When a 4-layer WSe2 slab with the stacking sequence AbA BcB CbC AcA (sites lettered from the bottom, anions in capitals) is calculated with DFT (LDA) (remark: not checked against measurements), the interplanar spacing across the van der Waals gap between layers 1 and 2 from the bottom is 3.082 angstrom, the interplanar spacing across the van der Waals gap between layers 2 and 3 from the bottom is 3.070 angstrom and the interplanar spacing across the van der Waals gap between layers 3 and 4 from the bottom is 3.082 angstrom.

When a 3-layer stack of InSe in AbbA BaaB AbbA stacking (sites lettered from the bottom, anions in capitals) is calculated with rev-vdW-DF2 (remark: not checked against measurements), the interplanar spacing across the van der Waals gap between layers 1 and 2 from the bottom is 3.073 angstrom and the interplanar spacing across the van der Waals gap between layers 2 and 3 from the bottom is 3.073 angstrom.

When 6L WS2 (AbA/BcB/CaC/AbA/BcB/CaC) (sites lettered from the bottom, anions in capitals) is calculated with r2SCAN+rVV10, the interplanar spacing across the van der Waals gap between layers 1 and 2 from the bottom is 3.130 angstrom, the interplanar spacing across the van der Waals gap between layers 2 and 3 from the bottom is 3.119 angstrom, the interplanar spacing across the van der Waals gap between layers 3 and 4 from the bottom is 3.118 angstrom, the interplanar spacing across the van der Waals gap between layers 4 and 5 from the bottom is 3.120 angstrom and the interplanar spacing across the van der Waals gap between layers 5 and 6 from the bottom is 3.131 angstrom.

When 6L MoSe2 (AbA/BcB/CaC/AbA/BcB/CaC) (sites lettered from the bottom, anions in capitals) is calculated with optB86b-vdW (remark: not checked against measurements), the interplanar spacing across the van der Waals gap between layers 1 and 2 from the bottom is 3.166 angstrom, the interplanar spacing across the van der Waals gap between layers 2 and 3 from the bottom is 3.168 angstrom, the interplanar spacing across the van der Waals gap between layers 3 and 4 from the bottom is 3.169 angstrom, the interplanar spacing across the van der Waals gap between layers 4 and 5 from the bottom is 3.168 angstrom and the interplanar spacing across the van der Waals gap between layers 5 and 6 from the bottom is 3.167 angstrom.